First-principles data

compound & system & functional & remark & binding energy E_b of the hafnium 4f7/2 level with respect to the vacuum level of the surface without adsorbates (calibrated to one measured line) [eV] \\
\hline
hydroxylated m-HfO2(-111) slab with 2.3 singly coordinated and 2.3 bridge-bonded OH groups per nm² of surface & surface Hf atom (bonded to 6 O, and to N of the adsorbate; 1.6 Å below the adsorbate-free surface's top heavy atom) beside intact adsorbed pyridine, coverage 0.76 × 10¹⁴ cm⁻² & PBEsol ΔSCF on r2SCAN+rVV10 geometries & its lab check passed, but had no case like this; its calibration, in a metal, may not carry over; less sure for a transition metal in a compound & 21.16 \\